First-principles data

| crystal | case | functional | remark | segregation energy from a substitutional site in bulk CoSi2 (negative if bound) (most stable site) [eV] |
|---|---|---|---|---|
| B substituting for Si at the Σ9 (221)[1-10] symmetric tilt grain boundary in fluorite CoSi2 | solute coverage of one atom per 1.27 nm² | GGA-PBEsol | not checked against measurements | -1.19 |